Simulation summary

- amorphous mixed oxide of indium, gallium and zinc in the atomic proportions 2:1:1, O atom (bonded to 3 In and 1 Zn; 3.23 Å from the defect) at an O vacancy (charge +2; the missing O was bonded to 1 In, 2 Ga and 1 Zn; nearest metals Ga at 2.1 Å, Ga at 2.2 Å, In at 2.7 Å, Ga at 3.0 Å and Zn at 3.1 Å): HSE06 on r2SCAN geometries (remark: such values missed their lab check; a learned potential made the glass; includes a lasting rearrangement of the glass) quadrupole coupling C_Q of ¹⁷O 4.96 MHz
- LiSn in P2/m, r2SCAN structure, axes b < a < c: r2SCAN + SOC + Boltzmann transport with a constant mean free path (remark: not checked against measurements) transverse orbital magnetoresistance Δρ/ρ (averaged over three axes, with field times mean free path at 100 T nm) 2.7 %, transverse orbital magnetoresistance Δρ/ρ (averaged over three axes, with field times mean free path at 1000 T nm) 53 %, longitudinal orbital magnetoresistance Δρ/ρ (averaged over three axes, with field times mean free path at 100 T nm) 1.3 %, longitudinal orbital magnetoresistance Δρ/ρ (averaged over three axes, with field times mean free path at 1000 T nm) 28 %
- Al interstitial inside the layer of free-standing monolayer 2H-WSe2: r2SCAN+rVV10 (remark: the same atoms are lower as another defect; not checked against measurements) formation energy when neutral (from fcc Al) 4.41 eV
- Si(100)-(2×1), with one Cl on each dimer atom, etch step (*Ge)2SiCl2 + HCl(g) → (*Ge)SiCl3 + *GeH (HCl breaking the Si-Ge back bond; once the site has reacted with 1 Cl2; Ge in place of three of the site's Si neighbours), 1.18 nm² cell: HSE06-D3(BJ)//r2SCAN+rVV10 (remark: not checked against measurements; includes the strain of a crowded layer) adsorption energy before reaction (negative if bound) -0.18 eV, reaction energy (from the separated reactants to the product) -0.06 eV, reaction energy (from the separated reactants to the product, at the best site found) -0.82 eV
- CH3Cl* → CH3* + Cl* on the Sc/Si-terminated ScSi(010) surface (lattice constants c < a < b): harmonic transition-state theory on rev-vdW-DF2 (remark: this method missed its lab check on barriers; the program warned about an electronic state) log10 of the forward rate constant in s⁻¹ (200 °C) 11.7, log10 of the forward rate constant in s⁻¹ (300 °C) 11.8, log10 of the forward rate constant in s⁻¹ (400 °C) 11.9, log10 of the backward rate constant in s⁻¹ (300 °C, per site at unit coverages) -11.7
- AlCl3 on AlN(10-10) capped by one F per surface Al and one H per surface N, coverage 1.08 per nm², intact: ωB97M-V//r2SCAN+rVV10 (remark: not checked against measurements; counts from the monomer, though the vapour can be largely dimers) adsorption energy (negative if bound) -1.41 eV
- a single Mo adatom on Ru(0001) with Ga in a quarter of its top layer: RPBE (remark: not checked against measurements; the added element's arrangement is assumed) hopping diffusion barrier in the easiest direction 1.165 eV
- gaseous SiF3Br, name: bromotrifluorosilane: PBE0-D3(BJ)//ωB97X-D3(BJ) vertical ionization energy 12.04 eV, adiabatic ionization energy 11.49 eV
- β-Si3N4(0001) with 6.0 NH2/nm² and 6.0 NH/nm², band of the symmetric N-H stretch of hydrogen-bonded NH2 bonded to Si (one mode per cell) at the reacting site after the step N-H* + HfCp(NMe2)3 → N-Hf(C5H5)(NMe2)2* + HNMe2, 1.5 nm² cell: DFT (PBEsol) (remark: not checked against measurements; the product may have lower forms) infrared intensity (per cell, field normal to the surface) 29 km/mol
- gas-phase reaction V(OMe)4 + NH3 → V(NH2)(OMe)3 + MeOH: transition-state theory on ωB97M-V//PBE0-D3(BJ) (remark: not checked against measurements; the barrier from the reactants' complex may be much higher) log10 of the rate per molecule in s⁻¹ under 100 Pa of the co-reactant (200 °C) -4.2, log10 of the rate per molecule in s⁻¹ under 100 Pa of the co-reactant (300 °C) -3.0, log10 of the rate per molecule in s⁻¹ under 100 Pa of the co-reactant (400 °C) -2.1
- amorphous Ga-Zn oxide (Ga:Zn = 1:1), Ga atom (bonded to 4 O; 3.08 Å from the defect) at interstitial H (charge +1; as a hydroxyl; nearest metals Ga at 2.4 Å, Ga at 2.6 Å, Zn at 2.6 Å, Zn at 2.6 Å and Zn at 2.6 Å): LAK on r2SCAN geometries (remark: such values missed their lab check; a learned potential made the glass; includes a lasting rearrangement of the glass) quadrupole coupling C_Q of ⁷¹Ga 9.9 MHz
- amorphous mixed oxide of indium, gallium and zinc in the atomic proportions 1:3:6, H on metal at an O vacancy holding two H (charge 0): LAK on r2SCAN geometries (remark: such values missed their lab check, which had only other elements; a learned potential made the glass; some sites include a lasting rearrangement of the glass) size of the quadrupole coupling C_Q of ²H (mean over 8 sites) 0.070 MHz, size of the quadrupole coupling C_Q of ²H (lowest of 8 sites) 0.045 MHz, size of the quadrupole coupling C_Q of ²H (highest of 8 sites) 0.087 MHz, scatter (1σ) of the size of the quadrupole coupling C_Q of ²H (over 8 sites) 0.012 MHz